DFT results

## gas-phase electron-impact dissociative ionization Ir(SiH3) + e⁻ → Ir⁺ + SiH3 + 2e⁻
r2SCAN-D4//ωB97X-D3(BJ) results
remark: not checked against measurements; a ground state's spin is unsure
0 K thermochemical threshold energy: 11.98 eV

## dissociative ionization of gaseous AsH(OH) into As(OH) + H⁺ + 2 e⁻ by electron impact
ωB97M-V//ωB97X-D3(BJ) results
remark: not checked against measurements
0 K thermochemical threshold energy: 16.27 eV

## gas-phase dissociative ionization e⁻ + C2F5CH=CH2 → C2F5 + C2H3⁺ + 2 e⁻, parent molecule: 3,3,4,4,4-pentafluoro-1-butene
ωB97M-V//ωB97X-D3(BJ) results
0 K thermochemical threshold energy: 13.03 eV

## the gas-phase dissociative electron attachment e⁻ + Ga(O2CH)2 → Ga(O2CH)⁻ (rearranged) + O2CH
CCSD(T)//ωB97X-D3(BJ) results
remark: not checked against measurements
0 K thermochemical threshold energy: 2.38 eV

## dissociative ionization of gaseous FeBr2 into FeBr + Br⁺ + 2 e⁻ by electron impact
r2SCAN-D4//ωB97X-D3(BJ) results
remark: not checked against measurements; a ground state's spin is unsure
0 K thermochemical threshold energy: 15.96 eV

## the gas-phase dissociative electron attachment e⁻ + AsOCl3 → AsCl3⁻ + O
ωB97M-V//ωB97X-D3(BJ) results
remark: not checked against measurements
0 K thermochemical threshold energy: 1.09 eV

## the gas-phase dissociative ionization e⁻ + IrFCl3 → IrFCl2⁺ + Cl + 2 e⁻
PBE0-D3(BJ)//ωB97X-D3(BJ) results
remark: not checked against measurements; a ground state's spin is unsure
0 K thermochemical threshold energy: 12.28 eV

## the gas-phase dissociative electron attachment e⁻ + ReO(NH2) → ReO⁻ + NH2
r2SCAN-D4//ωB97X-D3(BJ) results
remark: not checked against measurements
0 K thermochemical threshold energy: 2.78 eV

## gas-phase dissociative electron attachment e⁻ + HfMe(NMe2) → Hf(NMe2) + CH3⁻
r2SCAN-D4//ωB97X-D3(BJ) results
remark: not checked against measurements; the spin-orbit correction may lower a closed shell slightly too much
0 K thermochemical threshold energy: 3.08 eV

## gas-phase dissociative ionization e⁻ + SnMe(NH2)3 → SnMe(NH2)2⁺ + NH2 + 2 e⁻
B2GP-PLYP-D3(BJ)//ωB97X-D3(BJ) results
remark: not checked against measurements
0 K thermochemical threshold energy: 9.40 eV

## dissociative ionization of gas-phase FeS2 by electron impact to give FeS⁺ + S + 2e⁻
r2SCAN-D4//ωB97X-D3(BJ) results
remark: not checked against measurements; a ground state's spin is unsure
0 K thermochemical threshold energy: 11.06 eV

## the gas-phase dissociative ionization e⁻ + iPrOH → OiPr⁺ (rearranged) + H + 2 e⁻, parent molecule: isopropanol
ωB97M-V//ωB97X-D3(BJ) results
0 K thermochemical threshold energy: 9.98 eV

## the gas-phase dissociative ionization e⁻ + TeF4 → TeF3⁺ + F + 2 e⁻
B2GP-PLYP-D3(BJ)//ωB97X-D3(BJ) results
remark: not checked against measurements
0 K thermochemical threshold energy: 12.77 eV

## the gas-phase dissociative ionization e⁻ + AlH3(NHMe2) → AlH3⁺ + HNMe2 + 2 e⁻
r2SCAN-D4//ωB97X-D3(BJ) results
remark: not checked against measurements
0 K thermochemical threshold energy: 11.57 eV

## dissociative ionization of gas-phase IrOI2 by electron impact to give IrI2⁺ + O + 2e⁻
B2GP-PLYP-D3(BJ)//ωB97X-D3(BJ) results
remark: not checked against measurements; a ground state's spin is unsure
0 K thermochemical threshold energy: 13.57 eV

## gas-phase dissociative ionization e⁻ + WO2(OH)(OtBu) → WO(OH)(OtBu)⁺ + O + 2 e⁻
r2SCAN-D4//ωB97X-D3(BJ) results
remark: not checked against measurements
0 K thermochemical threshold energy: 14.35 eV

## gas-phase ion-pair dissociation e⁻ + POBr3 → POBr2⁺ + Br⁻ + e⁻
ωB97M-V//ωB97X-D3(BJ) results
remark: not checked against measurements
0 K thermochemical threshold energy: 8.13 eV

## dissociative ionization of gaseous SeOCl2 into SeCl2 + O⁺ + 2 e⁻ by electron impact
PBE0-D3(BJ)//ωB97X-D3(BJ) results
remark: not checked against measurements
0 K thermochemical threshold energy: 17.48 eV

## gas-phase dissociative electron attachment e⁻ + RhCp(C2H4)(CO) → Rh(C2H4)(CO)⁻ + Cp
ωB97M-V//ωB97X-D3(BJ) results
remark: not checked against measurements
0 K thermochemical threshold energy: 2.13 eV

## dissociative electron attachment to gas-phase AlCl3(CO) giving AlCl2(CO)⁻ (a weakly bound complex of fragments) + Cl
r2SCAN-D4//ωB97X-D3(BJ) results
remark: not checked against measurements
0 K thermochemical threshold energy: 3.24 eV

## dissociative ionization of gas-phase ReO2(OH) by electron impact to give ReO(OH)⁺ + O + 2e⁻
B2GP-PLYP-D3(BJ)//ωB97X-D3(BJ) results
remark: not checked against measurements
0 K thermochemical threshold energy: 15.58 eV

## dissociative ionization of gaseous SiFI into SiF + I⁺ + 2 e⁻ by electron impact
ωB97M-V//ωB97X-D3(BJ) results
remark: not checked against measurements
0 K thermochemical threshold energy: 13.40 eV

## dissociative ionization of gaseous SiCl(NH2)2 into Si(NH2)2 + Cl⁺ + 2 e⁻ by electron impact
PBE0-D3(BJ)//ωB97X-D3(BJ) results
remark: not checked against measurements
0 K thermochemical threshold energy: 15.89 eV

## electron-induced dipolar dissociation of gaseous Ir(CO)(PF3) into Ir(CO)⁺ and PF3⁻
ωB97M-V//ωB97X-D3(BJ) results
remark: not checked against measurements
0 K thermochemical threshold energy: 10.61 eV